DFT-r2SCAN run on orthorhombic CSi3 in Pmmn finished: DOS within ~0.2 eV of EF = 0.047 states/eV per atom
evGW@r²SCAN run on monoclinic Nb2GaAlO8 in Cm finished: calculated band gap = 6.3 eV
DFT-r2SCAN run on tetragonal USbBi in P4/nmm, +2.4% biaxial strain in the (001) plane finished: volume = 30 Å^3/atom
DFT-PBEsol run on monoclinic SnIn3Ag2 in C2/m finished: enthalpy of formation = 0.0 eV/atom
DFT-r2SCAN run on orthorhombic NiZr3O in Cmcm, -1% biaxial strain in the (001) plane finished: DOS within ~0.2 eV of EF = 0.642 states/eV per atom, total energy per atom referenced to zero strain = 3.364 meV/atom, mean in-plane stress σ∥ (positive = tensile) = -3.269 GPa
DFT-PBEsol run on orthorhombic Co2Ni3 in Cmmm, on the lattice of Rh3Co2 finished: ⟨dNN⟩ = 2.451 Å, average distance from the Ni site to its first coordination shell = 2.647 Å
HSE06+D3 run on InGa3Al4Se8 in P3m1 finished: volume = 26 Å^3/atom
DFT-PBEsol run on orthorhombic NiMnCo2Ru4 in Amm2 finished: DOS within ~0.2 eV of EF = 1.167 states/eV per atom, spin polarization ratio near the Fermi energy = -2.77 %, GH = 150.8 GPa, VRH Young's modulus = 387.0 GPa, largest single-site spin moment (m_max) = 0.730 Bohr magnetons, Poisson's ratio (Voigt–Reuss–Hill average) = 0.283
RPA@r²SCAN run on V3Mo2 in R-3m finished: enthalpy of formation = -0.1 eV/atom
DFT-r2SCAN run on anti-Ruddlesden–Popper Ca4As2O finished: GH = 45.69 GPa, VRH Young's modulus = 110.2 GPa, Poisson's ratio (Voigt–Reuss–Hill average) = 0.206, longitudinal sound velocity vl (polycrystalline) = 6.022 km/s, aggregate shear-wave velocity VS = 3.665 km/s
r²SCAN+SOC run on cubic AlRh2Ti in Fm-3m, on the lattice of TiCo2Al finished: DOS within ~0.2 eV of EF = 0.658 states/eV per atom
WC run on trigonal PbSrK2Si2O7 in P3 finished: average electron effective mass = 3.78 mₑ